Computed values

a Ga vacancy near the interface of Al2O3 on In0.5Ga0.5As(110) (9.1 Å into the In0.5Ga0.5As from interface 2, the lower (110) face of In0.5Ga0.5As against Al2O3, at a site bonded to 4 As) was studied in hybrid DFT (HSE06) (remark: one site in one model; this method missed its lab check), where its isotropic As-75 hyperfine coupling constant of the atom with the largest spin density, charge state -2 equals 351.1 MHz.